First-principles data

Compound	Case	Functional	Remark	q_B(reacting Ru, TS) from Bader charge analysis [e]	q_B(reacting C, TS) from Bader charge analysis [e]	q_B(reacting H, TS) from Bader charge analysis [e]
bare Ru(0001)	reaction Hf(NMe2)4 → C8H23HfN4* + H* (by C-H scission; Hf(NMe2)4 = tetrakis(dimethylamido)hafnium) at a full inhibitor layer of butyl(dimethylamino)dimethylsilane (bound by SiMe2(nBu)(NMe2) → SiC8H20N* + ½ H2; 1.9 per nm²), less one molecule per cell,, 1.57 nm² cell	r²SCAN+rVV10	an unconfirmed saddle; the inhibitors move aside, over an unknown barrier	0.04	0.22	-0.04